DFT results

Calculations on orthorhombic WZrO₄F₂ (Pmmm) with PBE yield a cell volume per atom of 16.2 A^3/atom.

Calculations on Si7Ge3Sn4 (R3m) (at 1.5 GPa) with PBEsol yield a cell volume per atom of 23.8 A^3/atom.

Calculations on an ultrathin sheet of GeSb₂S₄ (isotropic in-plane strain of -0.5%) with optB88-vdW (remark: doubtful) yield an E_vac − E_CBM of 4.93 eV.

Calculations on Cu2CdSiSe4 (I-4) with PBEsol yield a lattice constant a of 5.610 Å, a lattice constant c of 11.24 Å, a density of 5.479 g/cm^3, a ⟨d_NN⟩ of 2.379 Å, a minimum first-shell distance around Cd of 2.609 Å and a longest Cd bond length in the first coordination shell of 2.609 Å.

With LDA, we obtain for Ga3AlSb4 (R3m) (remark: doubtful: the gap is so narrow that the bands may be inverted) an electron effective mass m* of 0.02 m_0.

With PBE, we obtain for monoclinic InAl₂Ni (P2/m) (+1.2% biaxial strain parallel to (001)) a calculated band-gap energy of 0.00 eV.

Calculations on monoclinic GaScY₆N₈ (P2/m) with PET-OMAD-S (machine-learned potential) yield a ΔE_f of -1.63 eV per atom.

With r²SCAN+rVV10, we obtain for AgNiAl2 (Pmm2) (at 16 GPa) a density of states N(E) averaged over approximately E_F ± 0.2 eV of 0.354 states/eV per atom and an average band velocity magnitude at E_F of 6.849 10⁵ m/s.

With PBEsol, we obtain for Sn2Mo2N5F5 (Pm) a minimum first-shell distance around Sn of 1.952 Å.

With PBE+D3(BJ), we obtain for monoclinic Li₂P₃ (C2/m) (at a pressure of 3 GPa) a calculated band-gap energy of 0.77 eV.

Calculations on hexagonal PtNa₂ (P6₃/mmc) (+1.5% equibiaxial strain in (10-10), other strain components zero) with LDA yield a lowest Γ-point phonon frequency excluding acoustic modes (imaginary reported as negative) of -48.40 cm-1.

With PBE, we obtain for an ultrathin sheet of VBiTe₃ a ⟨d_NN⟩ of 2.887 Å, a z_max − z_min of the atomic positions of 6.857 Å, a lattice constant a of 4.224 Å and a mean bond length between the V site and its 6 nearest neighbours of 2.827 Å.

With PBEsol, we obtain for TaNbW2 (P2/m) a lowest Γ-point phonon frequency excluding acoustic modes (imaginary reported as negative) of 140.4 cm-1.

Calculations on α-Al2O3 (R-3c) (-1.2% biaxial strain in the (0001) plane) with PBE yield an electron effective mass m* of 0.38 m_0.

With WC, we obtain for 4H-silicon carbide (+2.4% biaxial strain parallel to (0001)) a strain energy of 20.00 meV per atom and an average in-plane stress (tensile positive) of 13.02 GPa.

Calculations on tetragonal Ag₂KPS₄ (I-42m) (at a pressure of 4 GPa) with r²SCAN+D3(BJ) yield a hole effective mass (harmonic mean over directions) of 0.421 m_0.